Computed values

## IrCl(CO)2 adsorbed on Al/Ir-terminated IrAl(110)
rev-vdW-DF2 results
net adsorbate charge (Bader partitioning of the electron density): -1.02 e
adsorbate-induced work function change, one adsorbate per 1.02 nm²: 0.24 eV
upper end of the adsorbate's harmonic vibrational spectrum: 2020 1/cm